First-principles data

[LDA] Ge2SeTe (Pmn21), +2.4% biaxial strain in the (010) plane, other dimensions held: mean electron mass = 0.25 electron masses
[HSE12s] GeHfPt (Pnma), biaxial ε_∥ = +1.5%, (010) plane: theoretical band gap = 0.00 eV